First-principles data

* Th$_2$FeS$_5$ (space group C2/c, No. 15), FM: rSCAN calculated band gap 0.2 eV
* CoNi7Al8 (space group Pmmm), +1% biaxial strain in the (001) plane, other dimensions held: DFT (PBE) net magnetic moment 0.0 μB/atom
* TiInP$_2$ (space group P4/mmm, No. 123): SevenNet-l3i5 (machine-learned potential) elastic constant C44 29.92 GPa, Poisson's ratio (Hill average) 0.310, longitudinal speed of sound in a polycrystal 5.387 km/s, transverse speed of sound in a polycrystal 2.829 km/s, elastic Debye temperature 355.5 K
* La$_2$WO$_6$ (space group I$\bar{4}$2m, No. 121), ε$_{biax}$ = +1% in the (001) plane: DFT (PBE) energy relative to the unstrained cell 1.244 meV/atom, mean in-plane stress, positive in tension 1.182 GPa
* CdMnSeTe (space group P3m1, No. 156): DFT (PBE) net magnetic moment 1.2 μB/atom
* FeHf$_2$O$_5$ (space group Cmcm, No. 63): PBE+U largest spin moment on one atom 3.750 μB
* NbCoCu (space group Imma), +2.4% uniaxial strain along [001]: DFT (PBEsol) volume 13 Å³/atom
* CaFeReO6 (space group Pc): PBE+U lattice constant a 5.353 Å, lattice constant b 5.484 Å, lattice constant c 9.327 Å, β of the conventional cell 125.0 °
* Li$_4$SnS$_3$O (space group Cmc2$_1$, No. 36): DFT (PBE) density 2.707 g/cm³, mean distance to the nearest neighbour 2.155 Å, lattice constant a 9.712 Å, lattice constant b 8.835 Å, lattice constant c 7.396 Å, mean distance from the Sn site to its first shell of neighbours 2.039 Å
* orthorhombic NiGe (space group Pnma), -0.75% uniaxial strain along [100]: DFT (PBEsol) density of states within about 0.2 eV of the Fermi level 0.299 states/eV per atom, energy relative to the unstrained cell 0.437 meV/atom, uniaxial stress, positive in tension -1.192 GPa
* ordered AlSe$_{0.5}$S$_{0.5}$ (space group P6$_3$mc, No. 186): PET-OMat-S+D3(BJ) (machine-learned potential) elastic constant C44 8.77 GPa, Poisson's ratio (Hill average) 0.256
* HfNbO4 (space group I41/amd, #141): DFT-LDA volume 10 Å³/atom